Simulation summary

| Formula | Space group | Case | Theory | Remark | Result |
|---|---|---|---|---|---|
| TaNiGa | Cmcm, #63 | - | HSE06 | - | electronic DOS in a window of about ±0.2 eV centered on the Fermi energy 0.259 states/eV per atom |
| C8H9N3O2S2 | P-1, #2 | - | rVV10 | - | bulk elastic modulus 16 GPa |
| Rb2SrSn2S4 | C2/m, #12 | - | HSE06 | - | cell volume per atom 31.0 Å3/atom |
| Cu3Al5 | C2/m, #12 | at 8 GPa | PBEsol | - | cell volume per atom 13.2 Å3/atom |
| Ho2CN2O2 | P-3m1, #164 | at 20 GPa | r2SCAN | - | magnetic moment per atom 1.14 Bohr magnetons per atom |
| Ni2Se3 | R-3m, #166 | - | r2SCAN+rVV10 | - | electronic DOS in a window of about ±0.2 eV centered on the Fermi energy 0.421 states/eV per atom |
| Hf2TiO5 | Cmc21, #36 | at 2 GPa | r2SCAN | - | largest Hf–ligand distance in the first coordination shell 2.224 Å; ΔV/V0 -1.254 % |
| Ga6AlPSb6 | Imm2 | -1% biaxial strain in the (001) plane | PBEsol | doubtful: the gap is so narrow that the bands may be inverted | mh* (harmonic average over directions) 0.180 m_e |
| Tl3Ga3Se4Te2 | Cm, #8 | - | PET-MAD-S 1.6+D3(BJ) (machine-learned potential) | - | lowest zone-center optical phonon frequency (negative if imaginary) 30.18 1/cm |
| Sc2Co3Ga | R-3m, #166 | - | optB86b-vdW | - | computed band-gap energy 0.00 eV |
| Cu2CdSnSeTe3 | Cm, #8 | -2% uniaxial strain along [100] | HSE06 | - | computed minimum direct energy gap 0.573 eV |
| InTlF6 | R-3, #148 | - | PBEsol | - | cell volume per atom 15.3 Å3/atom |